{"formula": "W2VAgO8", "sg": "C2/c", "xc": "PBE+U", "maximum atom-resolved spin moment [μ_B]": 1.870}